formula; space group; system; functional; *CH3 adsorption energy ΔE from RPBE [eV]
rhombohedral Pt6In2Ga2B; R-3m, #166; (0001)-oriented surface; RPBE; 0.45
LaIrInSnGe; P4/nmm; (001) surface; RPBE; 0.87